DFT results

At the transition-state theory on RPBE//r2SCAN+rVV10 level, the etch step (*N)2TiF2 + HF(g) + H2O(g) → (*N)TiF3 + *NH + H2O(g) (HF breaking the Ti-N back bond, with H2O as the proton's relay; once the site has reacted with 1 HF; Ti in place of the reacting Si atom; the site also has a dative bond to *NH2) on β-Si3N4(0001) terminated with 6.0 NH2/nm² and 6.0 NH/nm² (cell area 1.50 nm²) (remark: r2SCAN+rVV10 missed its lab check on barriers) shows a log10 k_ads→TS (s⁻¹) at 25 °C, adsorbed state as reactant of -6.4, a log10 k_ads→TS (s⁻¹) at 250 °C, adsorbed state as reactant of 1.2 and a log10 k_ads→TS (s⁻¹) at 600 °C, adsorbed state as reactant of 5.3.